First-principles data

Calculations on GeFBrI(CH3) with VASP (PBE-MBD) yield a lattice energy of 58.0 kJ/mol.
With r2SCAN with independent particles and HSE06's gap, we obtain for cadmium metaphosphate (I-4) (gap: HSE06, wavelength: 589, thickness: 500) an electronic permittivity by independent particles of 2.47.
Calculations on Cu3Se2 (P-421m) with r2SCAN (remark: the magnetic order is undecided) yield a net moment of 0.11 μB per atom.
Calculations on NaTl2O2F3 (Pmmn) with PBE yield an energy of formation of -1.49 eV per atom.
With PBE, we obtain for LuRh3B (Pm-3m) a net moment of 0.00 μB per atom.
With r2SCAN, we obtain for PrGaGe (I41md) an energy of formation of -0.82 eV per atom.
Calculations on LaTa6Ru3 (P4/mmm) with r2SCAN (remark: the magnetic order is undecided) yield a largest atomic moment of 0.15 μB, a magnetisation of 0.05 T, a size of the spin polarisation at Fermi level of 10 % and a lead of parallel spins over the best other order of 3 meV per magnetic atom.
With r2SCAN+rVV10, we obtain for AsTe3 (C2) a net moment of 0.00 μB per atom.